Computed values

orthorhombic PtNi6AgAl8 [Cmmm], neutral Ag-on-Ni antisite defect (site 3 of 3), 32-atom supercell; DFT (PBEsol); density of states within about 0.4 eV of the Fermi level: 0.347 states/eV per atom
cubic CoNiZn2 [Fm-3m], (110) face, slab thickness = 4.0 Å; PET-OMat-S (machine-learned potential); surface energy: 1.47 J/m2
tetragonal Ti2Mn2VFeAl2 [P-4m2]; DFT (PBEsol) (remark: doubtful); volume: 13.0 Å³/atom
hexagonal Ti2PBi [P63/mmc], (11-20) face, slab thickness = 7.3 Å; r2SCAN meta-GGA; mean distance to the nearest neighbour: 2.491 Å; distance between the film's outermost nuclei: 6.099 Å; shortest distance between two atoms: 2.359 Å
rhombohedral PdNi2Si4 [R-3m], (10-11) face, slab thickness = 12.6 Å; DFT (PBEsol); work function: 4.83 eV
Sr2Cu [I4/mmm]; HSE06 hybrid DFT (remark: doubtful: it includes the strain energy of another functional's geometry); formation energy: 0.05 eV/atom
AgGeAsO5 [C2/c], neutral O vacancy (site 2 of 3), 32-atom cell; r2SCAN meta-GGA; calculated widest gap near the Fermi level: 1.435 eV; calculated gap between filled and empty levels: 1.435 eV
AlHfNbO6 [P42nm]; r2SCAN meta-GGA; volume: 11.0 Å³/atom
orthorhombic K2MnI3Cl3 [Fmm2]; DFT (PBEsol); calculated band gap: 0.00 eV
rhombohedral Pt2NiAl3 [R3m]; AM05; density of states within about 0.4 eV of the Fermi level: 0.517 states/eV per atom
orthorhombic Ta2NbW3 [Cmmm]; HSE12; calculated band gap: 0.00 eV
monoclinic LiH3O2 [C2/m], neutral vacancy on the H sublattice (site 1 of 2), relative to the pure elements, supercell of 48 atoms; TM (remark: doubtful: it includes the strain energy of another functional's geometry); formation energy: 2.72 eV